Computed values

Y₂FeNiGe₄(010) slab (space group Amm2), 8.2 Å thick film | HSE06 (remark: doubtful: it includes the strain energy of another functional's geometry) | E_surf 1.35 J m-2
KRhTe2 (space group R3m), (11-20) surface, 6.1 Å film | SevenNet-l3i5 (machine-learned potential) | E_surf 0.32 J m-2
TmFe₂Si₂(100) slab (space group I4/mmm), 3.9 Å thick film | r2SCAN (remark: doubtful) | E_surf 1.75 J m-2
Hf2AlN MAX phase (space group P63/mmc), (11-20) surface, 7.9 Å film | PBEsol | E_surf 2.29 J m-2
BaIrO₃(10-10) slab (space group P6₃mc), 9.9 Å thick film | HSEsol (remark: doubtful: it includes the strain energy of another functional's geometry) | E_surf 0.49 J m-2
CaZnSbH(11-20) slab (space group R3m), 4.3 Å thick film | BLYP+D3(BJ) | E_surf 0.88 J m-2
HfNbTi₂O₈(100) slab (space group Cmmm), 9.9 Å thick film | HSE06 (remark: doubtful: it includes the strain energy of another functional's geometry) | E_surf 0.89 J m-2
Nb₂Ni(100) slab (space group I4/mcm), 9.2 Å thick film | LDA (remark: doubtful: it includes the strain energy of another functional's geometry) | E_surf 2.81 J m-2
IrRh₂CoAl₄(11-20) slab (space group R-3m), 6.2 Å thick film | PBEsol | E_surf 2.21 J m-2
ZrNiGe(100) slab (space group P4/nmm), 13.3 Å thick film | r2SCAN+rVV10 | E_surf 2.43 J m-2
MgCu₆Zn₆(10-11) slab (space group P6/mmm), 11.4 Å thick film | PBEsol | E_surf 1.45 J m-2
CaNiIn₂(001) slab (space group Cmcm), 15.0 Å thick film | PBEsol | E_surf 1.23 J m-2